Calculated properties

O1 Po1 Sr2 (P4/nmm); DD-RSH-CAM; calculated widest gap near the Fermi level: 3.137 eV; calculated gap between filled and empty levels: 3.137 eV
Cd1 O8 Sn2 Zn3 (R-3m), V<sub>O</sub> (q = 0) center (next to 1 Sn and 3 Zn), supercell size: 28 atoms; HSEsol; calculated widest gap near the Fermi level: 1.213 eV; calculated gap between filled and empty levels: 1.213 eV